regular As-As bond with added NH near the interface of Al2O3 on As-terminated GaAs(001), depth 1.0 Å in the GaAs, upper As-terminated (001) face against Al2O3, interface 1
functional: r2SCAN meta-GGA
remark: one site in one model; a lower structure may be missing; the passivant doesn't stay bonded at the defect; includes a wider rearrangement of the stack; the same calculation in HSE06 missed its lab check
Et − Ev (-1/-2), GaAs: 0.10 eV

As vacancy near the interface of pseudomorphic Al0.25Ga0.75As on GaAs(001), distance into Al0.25Ga0.75As from interface 1: 2.1 Å, first coordination shell of 1 Al and 3 Ga
functional: r2SCAN meta-GGA
remark: one site in one model; a metastable level in HSE06; not converged with the cell's size; the same calculation in HSE06 missed its lab check
Et − Ev (0/-1), GaAs: 0.41 eV
Et − Ev (-1/-2), GaAs: 0.85 eV
Et − Ev (-2/-3), GaAs: 0.82 eV